Simulation summary

Crystal, Symmetry, System, Theory, Remark, Result
AgCuHgGeS4, I-4, -, DFT-HSE06, -, valence-band Nv*K* at the HSE06 level 1.4; smallest principal hole effective mass (HSE06) 0.99 m_0; largest principal hole effective mass (HSE06) 0.99 m_0; HSE06 minimum direct VB1–VB2 splitting near the VBM 0.02 eV; assured Nv*K* for holes (HSE06) 1.4; assured DOS mass md* for holes from HSE06 1.26 m_0
Sr2MgUO6, No. 14, -, DFT-HSE06, -, calculated Eg 4.05 eV
ordered Ba0.875Sr0.125CrF5, No. 1, -, r2SCAN+U, -, G 25 GPa; elastic modulus 65 GPa
Mn8Co, No. 139, -, DFT-r2SCAN, -, total magnetic moment per atom 0.00 μB/atom
CeSbTe, Pnma, -, r2SCAN+rVV10, -, site magnetic moment (max.) 0.96 Bohr magnetons; magnetic polarization J 0.00 T; abs((N_↑ − N_↓)/(N_↑ + N_↓)) at EF 0.00 %; energy of the lowest non-ferromagnetic order relative to the ferromagnetic state -4 meV per magnetic atom
Mg2TeO5, No. 15, -, G0W0 with the Bethe-Salpeter equation (from r2SCAN), -, energy of the lowest-lying direct excitonic state at the G₀W₀+BSE level 4.94 eV; calculated Eb of the optical-gap exciton 0.80 eV
CuCd2GaTe4, No. 121, -, "the study of doping limits (r2SCAN, against HSE06's band edges)", -, "n-type Fermi-level pinning position below the conduction band edge 0.37 eV; lowest Fermi level attainable by p-type doping, referenced to the VBM 0.23 eV; max(n-type doping limit below CBM, p-type doping limit above VBM) 0.37 eV"
Ba2CaAs2, No. 63, -, r2SCAN+rVV10, -, total magnetic moment per atom 0.00 μB/atom
ordered In0.5Ga0.5O, No. 166, -, DFT-HSE06, -, calculated Eg 0.00 eV
ordered Ba0.5Sr0.5AuBi, No. 164, -, r2SCAN+rVV10, -, E_form -0.88 eV per atom
Ba3Pd2Cu, Pnma, (201) surface, r2SCAN+rVV10, -, surface energy 0.61 J m-2
Ca3VN3, Cmcm, -, G₀W₀@r2SCAN, -, calculated G0W0+SOC direct band gap 1.67 eV; calculated energy of the minimum direct gap above Eg in G₀W₀ with SO coupling 0.00 eV
Sm2Ni2In (010) surface, No. 65, -, DFT-r2SCAN, -, Ead of F using r²SCAN -2.626 eV
Bi2GeTe4, No. 166, -, DFT-r2SCAN, -, electron density-of-states effective mass 1.17 m_0; DOS effective mass md* for holes 0.15 m_0; r2SCAN-calculated average mh* 0.11 m_0; closest approach in energy of the next band to the lowest conduction band in the vicinity of the CBM 0.00 eV; smallest principal value of the conduction-band effective mass tensor 0.13 m_0; electron effective mass in the heaviest direction 0.45 m_0
CaNiAl4 (001) surface, No. 51, -, DFT-r2SCAN, "on (001), N next to Ca, H to Al", r2SCAN energy of NH3 fragments coadsorbed on neighboring sites -1.49 eV
MoHg8As7P8, P1, -, DFT-r2SCAN, -, incompressibility 24 GPa